Task: estimate the vdW-DF-cx result for MnNiCu2 (#139) (with the lattice vectors of MnPtCu2).
Answer: density of states within about 0.2 eV of the Fermi energy 0.481 states/eV per atom, avg. Fermi velocity vF 4.988 10⁵ m/s, spin polarization near the Fermi level -28.24 % and maximum spin magnetic moment on a single atom 3.668 μ_B

Task: estimate the PET-OMat-S+D3(BJ) (machine-learned potential) result for Hf2Sn2Se5S3 (#8).
Answer: heat of formation -0.96 eV per atom